clean β-Si₃N₄(10-10) slab, surface Si atom (bonded to 3 N; 0.1 Å below the adsorbate-free surface's top heavy atom) beside intact adsorbed O3, coverage 0.76 per nm² by r2SCAN+rVV10 (remark: a bond of the surface opens) → shortest Si-N bond distance 1.64 angstrom, maximum bond distance r_max(Si–N) 1.68 angstrom